Simulation summary

r2SCAN ΔSCF on r2SCAN+rVV10 geometries run on a-HfO2 with OH coverage of 6.7 nm⁻², surface Hf atom (bonded to 6 O, and to I of the adsorbate; 3.2 Å below the adsorbate-free surface's top heavy atom) beside reacted HI (split into I (on Hf) and H (on O)), areal coverage of 0.84 per square nanometer (remark: its lab check passed, but had no case like this; one small patch, and a learned potential made the glass; other products may be lower; less sure for a transition metal in a compound) finished: hafnium 4f7/2 core-electron binding energy shift (ΔCEBE) from the same level in the substrate = 0.24 eV, Hf 4f7/2 core-level shift excluding final-state screening, relative to the same line of the substrate = 0.28 eV, final-state contribution to the Hf 4f7/2 core-level shift relative to the substrate peak = -0.04 eV